Computed values

With HISS, we obtain for substitutional carbon on the nitrogen site (next to 2 Ru) in RuLa2N3 in Immm (1 of 15 replaced) (remark: doubtful: the run may have ended in a false, metastable or unconverged electronic or spin state) a density of states N(E) averaged over approximately E_F ± 0.4 eV of 0.262 states/eV per atom.
Calculations on NiTiSi2 in P4/nmm with vdW-DF (remark: doubtful: it includes the strain energy of another functional's geometry) yield a formation enthalpy of -0.40 eV per atom.
With DFT (r2SCAN), we obtain for substitutional germanium on the palladium site in B2 AlPd (1 of 16 replaced) a density of states N(E) averaged over approximately E_F ± 0.4 eV of 0.283 states/eV per atom.
Calculations on Pd substituting for Ag (13-fold site) in Ag4CuIn in P4/mmm (1 in 16) with DFT (r2SCAN) yield a density of states N(E) averaged over approximately E_F ± 0.4 eV of 0.295 states/eV per atom.
With CHGNet 0.3.0 (machine-learned potential), we obtain for CoOsF6 in R-3 a Hill shear modulus of 18.56 GPa, an E_VRH of 45.56 GPa, a C11 of 50.12 GPa, a C12 of 4.32 GPa, a C13 of 23.77 GPa and a C33 of 55.61 GPa.
With hybrid DFT (HSE06), we obtain for a (100)-oriented surface of ZrMn2Ge2 in I4/mmm (5.6-Å-thick slab) an E_vac − E_F of 4.43 eV.
Calculations on substitutional iridium on the copper site in CuBC4N4 (copper(I) tetracyanoborate) in P-43m (1 of 4 replaced) with DFT (r2SCAN) yield a substitution energy of 1.84 eV.
Calculations on a neutral Ca-on-Pd antisite (site 2 of 2) in CaYPd6 in P-6m2 (24-atom cell) with DFT (r2SCAN) yield a density of states N(E) averaged over approximately E_F ± 0.4 eV of 0.326 states/eV per atom.
Calculations on Cr5Ta3N4 in P4mm with DFT-PBEsol (remark: doubtful) yield a density of states N(E) averaged over approximately E_F ± 0.4 eV of 0.407 states/eV per atom, a spin polarization ratio near the Fermi energy of 7.58 % and a highest spin magnetic moment among all atomic sites of 1.958 μ_B.
With DFT-PBEsol, we obtain for CdMg2Te3 in Cc a calculated band gap E_g of 1.76 eV.
Calculations on Sc substituting for Pb in pyrite-type PbO2 in Pa-3 (1 in 8) with vdW-DF-cx (remark: doubtful: it includes the strain energy of another functional's geometry) yield a substitution energy of -5.66 eV.
Calculations on a neutral titanium-on-zirconium antisite in ordered Zr0.5Ti0.5Zn2 in F-43m (24-site supercell) with DFT-PBEsol yield a density of states N(E) averaged over approximately E_F ± 0.4 eV of 0.714 states/eV per atom, a spin polarization ratio near the Fermi energy of -17.01 %, a net spin magnetic moment per cell of 8.3 μ_B and a highest spin magnetic moment among all atomic sites of 1.066 μ_B.